At the r2SCAN level, LaPd₄In₆ (I4̄2m) shows an interband ε2 (0.5 eV) of 37, an interband ε2 (0.75 eV) of 34, an interband ε2 (1 eV) of 42, an interband ε2 (1.25 eV) of 33, an interband ε2 (1.5 eV) of 24 and an interband ε2 (2 eV) of 26. According to r2SCAN, ThPtSi (I4₁md) has an interband ε2 (0.5 eV) of 39, an interband ε2 (0.75 eV) of 34, an interband ε2 (1 eV) of 37, an interband ε2 (1.25 eV) of 20, an interband ε2 (1.5 eV) of 16 and an interband ε2 (2 eV) of 14. According to r2SCAN, SrCuSn₆ (P4/mmm) has an interband ε2 (0.5 eV) of 95, an interband ε2 (0.75 eV) of 64, an interband ε2 (1 eV) of 54, an interband ε2 (1.25 eV) of 46, an interband ε2 (1.5 eV) of 39 and an interband ε2 (2 eV) of 25. At the r2SCAN level, Ta₃Nb₄Ru (P4/mmm) shows an interband ε2 (3 eV) of 18 and an interband ε2 (5 eV) of 17. At the r2SCAN+rVV10 level, CaAgSb (P63/mmc) shows an interband ε2 (3 eV) of 15 and an interband ε2 (5 eV) of 6.2. According to r2SCAN, Mg₄Ag₃Zn (R3̄m) has an interband ε2 (0.5 eV) of 37, an interband ε2 (0.75 eV) of 23, an interband ε2 (1 eV) of 17, an interband ε2 (1.25 eV) of 17, an interband ε2 (1.5 eV) of 29 and an interband ε2 (2 eV) of 20. At the r2SCAN level, Cu2Zn3 (Imma) shows an interband ε2 (0.5 eV) of 97, an interband ε2 (0.75 eV) of 51, an interband ε2 (1 eV) of 36, an interband ε2 (1.25 eV) of 29, an interband ε2 (1.5 eV) of 28 and an interband ε2 (2 eV) of 11. At the r2SCAN level, Sr₃Ni₃Ga₈ (Immm) shows an interband ε2 (3 eV) of 14 and an interband ε2 (5 eV) of 6.3. At the r2SCAN level, Ni₅Zn₂Sn (I4/mmm) shows an interband ε2 (0.5 eV) of 46, an interband ε2 (0.75 eV) of 37, an interband ε2 (1 eV) of 38, an interband ε2 (1.25 eV) of 39, an interband ε2 (1.5 eV) of 27 and an interband ε2 (2 eV) of 13. At the r2SCAN level, CoNi₇ (P6̄m2) shows an interband ε2 (0.5 eV) of 58, an interband ε2 (0.75 eV) of 33, an interband ε2 (1 eV) of 33, an interband ε2 (1.25 eV) of 36, an interband ε2 (1.5 eV) of 34 and an interband ε2 (2 eV) of 24. According to r2SCAN, W₂C (P3̄1m) has an interband ε2 (3 eV) of 18 and an interband ε2 (5 eV) of 12. At the r2SCAN level, ScNb₄C₄ (I4/m) shows an interband ε2 (0.5 eV) of 46, an interband ε2 (0.75 eV) of 46, an interband ε2 (1 eV) of 36, an interband ε2 (1.25 eV) of 32, an interband ε2 (1.5 eV) of 24 and an interband ε2 (2 eV) of 21. At the r2SCAN level, YRh₂B₂C (I4/mmm) shows an interband ε2 (3 eV) of 15 and an interband ε2 (5 eV) of 7.4. At the r2SCAN level, Hf₃Ru₂Cu (P4/mmm) shows an interband ε2 (3 eV) of 12 and an interband ε2 (5 eV) of 14. According to r2SCAN, ErAl3 (R-3m) has an interband ε2 (3 eV) of 22 and an interband ε2 (5 eV) of 7.5. According to r2SCAN, Sc₄OsGa₃ (P4/mmm) has an interband ε2 (0.5 eV) of 12, an interband ε2 (0.75 eV) of 6.4, an interband ε2 (1 eV) of 14, an interband ε2 (1.25 eV) of 23, an interband ε2 (1.5 eV) of 30 and an interband ε2 (2 eV) of 29. At the r2SCAN level, ZrNb₂Ir (F4̄3m) shows an interband ε2 (3 eV) of 19 and an interband ε2 (5 eV) of 13. At the r2SCAN level, Ba₂MgIn₃ (Fmmm) shows an interband ε2 (0.5 eV) of 67, an interband ε2 (0.75 eV) of 30, an interband ε2 (1 eV) of 25, an interband ε2 (1.25 eV) of 26, an interband ε2 (1.5 eV) of 26 and an interband ε2 (2 eV) of 12. At the r2SCAN level, La₆N₃SeS₂ (C2/m) shows an interband ε2 (3 eV) of 3.8 and an interband ε2 (5 eV) of 7.8. At the r2SCAN level, Hf₂AlSi (Amm2) shows an interband ε2 (3 eV) of 14 and an interband ε2 (5 eV) of 11. According to r2SCAN, Ni₄GeB (C2/c) has an interband ε2 (0.5 eV) of 65, an interband ε2 (0.75 eV) of 53, an interband ε2 (1 eV) of 34, an interband ε2 (1.25 eV) of 29, an interband ε2 (1.5 eV) of 22 and an interband ε2 (2 eV) of 16. According to r2SCAN, La₅Pd₆ (Cmmm) has an interband ε2 (0.5 eV) of 63, an interband ε2 (0.75 eV) of 29, an interband ε2 (1 eV) of 17, an interband ε2 (1.25 eV) of 18, an interband ε2 (1.5 eV) of 17 and an interband ε2 (2 eV) of 16. According to r2SCAN, ordered Nb₇W₀.₅Mo₀.₅ (Cmmm) has an interband ε2 (3 eV) of 19 and an interband ε2 (5 eV) of 23. At the r2SCAN level, YAgAl (C2/m) shows an interband ε2 (3 eV) of 7.9 and an interband ε2 (5 eV) of 7.8. At the r2SCAN level, Nb4VRu5 (P4/mmm) shows an interband ε2 (0.5 eV) of 103, an interband ε2 (0.75 eV) of 44, an interband ε2 (1 eV) of 34, an interband ε2 (1.25 eV) of 31, an interband ε2 (1.5 eV) of 30 and an interband ε2 (2 eV) of 32. At the r2SCAN level, HfNi₂Ir (P4/mmm) shows an interband ε2 (3 eV) of 25 and an interband ε2 (5 eV) of 10. At the r2SCAN level, IrPtGe₂ (Pmn2₁) shows an interband ε2 (0.5 eV) of 1.8, an interband ε2 (0.75 eV) of 5.2, an interband ε2 (1 eV) of 9.1, an interband ε2 (1.25 eV) of 14, an interband ε2 (1.5 eV) of 18 and an interband ε2 (2 eV) of 20. According to r2SCAN, Ca₂Au₃Si (Cm) has an interband ε2 (3 eV) of 9.3 and an interband ε2 (5 eV) of 5.6. According to r2SCAN, In2Ga2Sn (C2/m) has an interband ε2 (0.5 eV) of 155, an interband ε2 (0.75 eV) of 99, an interband ε2 (1 eV) of 67, an interband ε2 (1.25 eV) of 56, an interband ε2 (1.5 eV) of 39 and an interband ε2 (2 eV) of 22. According to r2SCAN, La₅RuZn₂ (Pbam) has an interband ε2 (0.5 eV) of 86, an interband ε2 (0.75 eV) of 49, an interband ε2 (1 eV) of 41, an interband ε2 (1.25 eV) of 33, an interband ε2 (1.5 eV) of 28 and an interband ε2 (2 eV) of 21. According to r2SCAN, KHg2-type SrAl₂ has an interband ε2 (0.5 eV) of 21, an interband ε2 (0.75 eV) of 20, an interband ε2 (1 eV) of 28, an interband ε2 (1.25 eV) of 29, an interband ε2 (1.5 eV) of 28 and an interband ε2 (2 eV) of 34. According to r2SCAN, fcc La (Fm3̄m) has an interband ε2 (3 eV) of 7.2 and an interband ε2 (5 eV) of 2.7.